Simulation summary

gas-phase dissociative ionization e⁻ + CH2=CMeCOOMe → CH3C(CH2)CO2 + CH3⁺ + 2 e⁻, parent molecule: methyl methacrylate
functional: B2GP-PLYP-D3(BJ)//ωB97X-D3(BJ)
remark: this method's mean absolute error is over its lab check's limit
thermochemical threshold Eth(0 K): 13.38 eV

CH3CCH2(ads) on Co(0001)
functional: rev-vdW-DF2
remark: some starts fell apart, so it may be short-lived
shortest C-Co distance (adsorbate C, surface Co): 1.93 angstrom
shortest H-Co distance (adsorbate H, surface Co): 1.77 angstrom
longest C-H bond length in the adsorbate: 1.16 angstrom
longest intra-adsorbate C-C bond length: 1.51 angstrom

a-SiO2 with OH coverage of 4.1 nm⁻², C atom (in C8H11O2Si; bonded to 3 H and O; one of 2 alike) of the adsorbed product of the step O-H* + SiPh(OMe)3 → O-SiPh(OMe)2* + MeOH, at a coverage of 0.69/nm²
functional: r2SCAN+rVV10
remark: one small patch, and a learned potential made the glass; the surface is metastable, as it has a lower form; the product may have lower forms
C–H bond length: 1.09 angstrom
C–O bond length: 1.43 angstrom
vertical position with respect to the top non-H surface atom prior to adsorption: 2.6 angstrom

amorphous InGaZnO_x (In/Ga/Zn molar ratio 1/1/4), O atom (bonded to 1 Ga and 3 Zn; 3.41 Å from the defect) at interstitial H (charge +1; as a hydroxyl; nearest metals Zn at 2.3 Å, Ga at 2.4 Å, Ga at 2.7 Å, Zn at 2.8 Å and Zn at 3.2 Å)
functional: HSE06 on r2SCAN geometries
remark: such values missed their lab check; a learned potential made the glass; includes a lasting rearrangement of the glass
C_Q (e²qQ/h) of ¹⁷O: -2.86 MHz